First-principles data

Compound; Space group; Case; Method; Remark; Result
AgAl; R-3m; Sn substituting for Al (next to 3 Ag and 9 Al), 1 in 16; HSE06; doubtful; density of states within about 0.4 eV of the Fermi level 0.237 states/eV per atom
orthorhombic Ti3ZrN4; Pmmm, orthorhombic; -; r2SCAN; -; "lattice constant a 3.068 Å; lattice constant b 4.348 Å; lattice constant c 6.140 Å; density 5.896 g/cm³; mean distance to the nearest neighbour 2.134 Å; mean distance from Zr to its 6 nearest neighbours 2.207 Å"
rhombohedral Ga4Mn3; R-3m, rhombohedral; (0001) surface plane, film thickness 19.5 Å; HISS; -; "density of states within about 0.2 eV of the Fermi level 0.218 states/eV per atom; spin polarisation near the Fermi level 13.12 %; largest spin moment on one atom 4.059 μB"
monoclinic Ge7Si5; Pm, monoclinic; neutral point defect V_Ge (site 1 of 7), 24-atom cell, Ge-rich growth conditions; PBEsol; -; defect formation energy 2.74 eV
monoclinic CrInScF6; C2, monoclinic; neutral point defect F_i, supercell size: 27 atoms; LDA; doubtful; theoretical widest gap near the Fermi level 0.755 eV
Ba4P2S; I41/amd; neutral F interstitial, 28-atom cell; r2SCAN; -; "theoretical widest gap near the Fermi level 1.316 eV; theoretical gap between filled and empty levels 0.000 eV"
tetragonal NiHf2; I4/mcm, tetragonal; (101) surface plane, film thickness 10.0 Å; MS2; doubtful: it includes the strain energy of another functional's geometry; surface energy 2.17 J/m2
cubic Ir6Ta2B; Fm-3m, cubic; point defect Hf_Ta, sublattice concentration 1/8; HSE06; -; density of states within about 0.4 eV of the Fermi level 0.338 states/eV per atom